Simulation summary

## AlH$_{3}$(N(CH$_{3}$)$_{3}$)* on I-precovered Mo(110) (5.3 I/nm²), cell cross-section 1.12 nm^2
RPBE//rev-vdW-DF2 results
remark: the same calculation in rev-vdW-DF2 missed its lab check on clean surfaces; it may split as it lands; an adsorbed state may be short-lived
weakening of adsorption relative to the clean surface (positive if weaker): 1.62 eV

## adsorbed CH$_{3}$CH$_{2}$I on Ru(0001) bearing 1.3 preadsorbed 2,3-dimethylbutadiene (dmbd) molecules per nm², 1.59 nm² cell, dmbd: 2,3-dimethylbutadiene
optB88-vdW//rev-vdW-DF2 results
remark: the same calculation in rev-vdW-DF2 missed its lab check on clean surfaces; the clean surface's cell may differ in width
weakening of adsorption relative to the clean surface (positive if weaker): 0.11 eV

## Co(Me-amd)2 adsorbed on Si-terminated CoSi2(111) precovered with 6.1 Co per nm², 1.49 nm² cell, Me-amd: N,N'-dimethylacetamidinate
RPBE//rev-vdW-DF2 results
remark: the same calculation in rev-vdW-DF2 missed its lab check on clean surfaces; it binds differently on the clean surface
weakening of adsorption relative to the clean surface (positive if weaker): 0.57 eV

## Al(CH3)3 adsorbed on Al-terminated Al3Ta(110) precovered with 17.2 Al per nm², 1.4 nm² cell
RPBE//rev-vdW-DF2 results
remark: the same calculation in rev-vdW-DF2 missed its lab check on clean surfaces; an adsorbed state may be short-lived; it binds differently on the clean surface
weakening of adsorption relative to the clean surface (positive if weaker): 0.29 eV

## HCO adsorbed on Rh(211) precovered with 1.7 hfac per nm², 1.78 nm² cell, hfac: hexafluoroacetylacetonate
optB88-vdW//rev-vdW-DF2 results
remark: the same calculation in rev-vdW-DF2 missed its lab check on clean surfaces; the layer has a lower arrangement that the search missed; the search may have missed a lower arrangement of the layer; the clean surface's cell may differ in width
weakening of adsorption relative to the clean surface (positive if weaker): -0.18 eV

## SiH2I2 adsorbed on Si-terminated MnP-type RhSi(011) (axes b < a < c) precovered with 4.4 CH2CHCH2 per nm², 1.58 nm² cell
optB88-vdW//rev-vdW-DF2 results
remark: the same calculation in rev-vdW-DF2 missed its lab check on clean surfaces; an adsorbed state may be short-lived; it may split as it lands; it binds differently on the clean surface
weakening of adsorption relative to the clean surface (positive if weaker): 0.19 eV

## SiH2I2 adsorbed on Si-terminated Mo3Si(110) precovered with 8.9 Cl per nm², 1.35 nm² cell
optB88-vdW//rev-vdW-DF2 results
remark: the same calculation in rev-vdW-DF2 missed its lab check on clean surfaces; it may split as it lands; an adsorbed state may be short-lived; it binds differently on the clean surface
weakening of adsorption relative to the clean surface (positive if weaker): 1.20 eV

## Ti(N(CH3)2)3Cp adsorbed on Si-terminated C54-TiSi2(111) precovered with 13.2 H per nm², cell cross-section 1.82 nm^2
RPBE//rev-vdW-DF2 results
remark: the same calculation in rev-vdW-DF2 missed its lab check on clean surfaces; the search may have missed a lower arrangement of the layer; may include a further rebuilding of the surface; it binds differently on the clean surface
weakening of adsorption relative to the clean surface (positive if weaker): -0.06 eV